At the r2SCAN ΔSCF on r2SCAN+rVV10 geometries level, a surface Ti atom (bonded to H and 8 Si; 0.1 Å below the adsorbate-free surface's top heavy atom) beside reacted AlHMe2 (split into C2H6Al (on Si and Ti) and H (on Si and Ti)) on pristine C54 TiSi<sub>2</sub>(001) (adsorption density 0.64 nm⁻²) (remark: its lab check passed, but had no case like this; the thin slab distorts; the surface is metastable, as it has a lower form; other products may be lower) shows a ΔE<sub>B</sub>(Ti 2p3/2) relative to the substrate line of 0.34 eV, an initial-state contribution to the Ti 2p3/2 core-level shift relative to the substrate peak of 0.67 eV and a final-state (screening) contribution to the Ti 2p3/2 binding energy shift from the substrate line of -0.33 eV.
According to RPBE, an isolated In adatom at the A-type step (square microfacet) of Rh(111) has an energy change for attachment to the step from the lower terrace, relative to the terrace site of -0.725 eV.
According to LAK on r2SCAN geometries, an O atom (bonded to 4 In; to 3 In without the defect; 1.92 Å from the defect) at an O vacancy (charge +2; the missing O was bonded to 4 In; nearest metals In at 2.3 Å, In at 2.4 Å, In at 2.5 Å, In at 2.8 Å and In at 3.0 Å) in amorphous indium-gallium oxide (2:1 In:Ga) (remark: such values missed their lab check; a learned potential made the glass) has a ¹⁷O quadrupole coupling constant (C_Q) of -3.21 MHz.
According to DFT (r2SCAN), a near-interface Si vacancy, HfO<sub>2</sub>/SiO<sub>2</sub> on (001) Si (interface 1: upper (001) face of Si next to SiO<sub>2</sub>, distance into Si: 4.4 Å, site coordination: 4 Si) (remark: one site in one model; a nearby site is lower; a lower state of another sort isn't counted; the defect moves or rebonds away from this site; the same calculation in HSE06 missed its lab check) has a thermodynamic transition level ε(-1/-2) relative to the Si valence band maximum of 0.73 eV.